Simulation summary

SrIn4Ga3 in P4/mmm by DFT-HSE06 => DOS near E_F (about ±0.4 eV) 0.291 states/eV per atom
ordered Mg0.5Cd0.5Te in P1 by r²SCAN+D3(BJ) => calculated widest DOS gap near the Fermi level E_F 2.035 eV, calculated HOMO-LUMO gap 2.035 eV
pyrite-type GeN2 in Pa-3 by DFT-HSE06 => calculated bandgap 4.0 eV
In2Al3As3Sb2 in Imm2, P replacing Sb (next to 4 Al), 1-in-10 replacement by PET-OMat-S (machine-learned potential) => substitution energy E_sub -0.8 eV
Sc3CP in Cmcm, F replacing C, 1-in-6 replacement by DFT-r2SCAN => substitution energy E_sub -3.7 eV
Nb2W3Si3C8 in P3m1 by DFT-PBEsol => DOS near E_F (about ±0.4 eV) 0.471 states/eV per atom
4H-NbSe2 in P-6m2, N substituting for Se (site 3 of 4), 1 in 24 by GFN1-xTB (tight binding) (remark: doubtful: it relaxed to a cell whose proportions differ from the given one's by over 8%) => DOS near E_F (about ±0.4 eV) 1.092 states/eV per atom
Bi2Sb2Te3 in R-3m, (11-20) face, 8.7 Å thick film by PBEsol+D3(BJ) => ionisation energy 4.5 eV
Cs2Mo3As3 in P-6m2, Al replacing As (site 2 of 2), 1-in-12 replacement by DFT-HSE06 => DOS near E_F (about ±0.4 eV) 0.383 states/eV per atom
Sn4PtS3Se7 in Cm, sheet, 1 layer by rev-vdW-DF2 => m_e* 0.44 m_e
ordered Cd0.75Hg0.25O in Pmn21, (110) face, 9.6 Å thick film by HISS => calculated smallest valence-to-conduction band gap at the same k-point 2.114 eV
Ra2VNbO6 in Fm-3m, neutral O-site vacancy, 30 atoms per supercell by DFT-HSE06 (remark: not the ground state) => net spin magnetic moment per cell 8 μ_B, max. atomic spin moment m_s 1.995 μ_B